Simulation summary

Crystal & Space group & Method & Magnitude of the longitudinal piezoelectric coefficient d33 along c [pC/N] \\
\hline
LiSiBO4 & Pc & r2SCAN, for one domain at 0 K & 2.8 \\